When Cl(i) in TaB2 (P6/mmm) (HCl/H2 atmosphere at 1 bar per gas, in the absence of compound formation) is calculated with PBEsol on rescaled r²SCAN geometries (remark: not checked against measurements; the real crystal is probably full of vacancies, unlike this ideal one; the small cell strains the interstitial, raising its energy), the base-10 logarithm of the solid solubility of chlorine at 100 °C in atoms per matrix atom is -166.6, the base-10 logarithm of the solid solubility of chlorine at 400 °C in atoms per matrix atom is -94.9 and the base-10 logarithm of the solid solubility of chlorine at 800 °C in atoms per matrix atom is -61.5.